First-principles data

InAl<sub>3</sub>Ga<sub>2</sub>As<sub>6</sub> [P3m1] by GGA-PBEsol → energy of mixing from InGa5As6 and InAl5As6 in the P3m1 structure 1.372 meV/atom